At the DFT (r2SCAN) level, a neutral N vacancy in ThFeAsN (space group P4/nmm) (N-rich) shows a defect formation energy of 2.82 eV.
According to r2SCAN+U, Cu2Mn3O8 (space group C2/m) has a formation energy of -1.52 eV per atom.
According to r2SCAN+rVV10, TaMoReS6 (space group P1) has a crystal density of 6.61 g/cc, an energy above the lowest-energy combination of other phases of -33 meV per atom and an atomization energy per atom of 5.55 eV per atom.
At the DFT (r2SCAN) level, Ba6Ge2O (space group P21/c) shows a magnetic moment of 0.00 μB per atom.
According to DFT (r2SCAN), Ru2O5 (space group C2/c) has a maximum magnetic moment on an individual atom of 0.96 μB, a saturation magnetisation μ_0M_s of 0.00 T, a magnitude of the spin polarization at the Fermi level of 0.00 % and an energy change from FM to the most stable non-FM ordering of -105 meV per magnetic atom.
At the r2SCAN, from the elastic constants level, Sr3Sn2O7 (space group Cmc21) shows a longitudinal elastic wave velocity of the polycrystalline aggregate of 6.13 km/s, a polycrystalline shear wave velocity v_s of 3.31 km/s and a Debye temperature θ_D calculated from elastic constants of 454 K.
According to DFT (r2SCAN), LiLa2S3 (space group Pnma) has a V/N of 22.1 Å^3/atom.
According to DFT-PBEsol, the (111) surface of Ba2ZnTeO6 (space group Fm-3m) (remark: may be polar) has a surface energy σ of 1.32 J/m2.
At the DFT (r2SCAN) level, Zn2TaN3 (space group Cmc21) shows a crystal density of 7.78 g/cc, an energy above the lowest-energy combination of other phases of -107 meV per atom and an atomization energy per atom of 4.90 eV per atom.
At the BEEF-vdW level, ThMg15 (space group P-6m2) shows a magnetic moment of 0.00 μB per atom.
At the r2SCAN+rVV10 level, Hf3ZrN (space group Cm) shows a shear modulus μ of 72 GPa and an elastic modulus of 185 GPa.
According to DFT (r2SCAN), Fe6GaAl5 (space group C2/m) has a maximum magnetic moment on an individual atom of 2.42 μB, a saturation magnetisation μ_0M_s of 0.00 T and a magnitude of the spin polarization at the Fermi level of 0.00 %.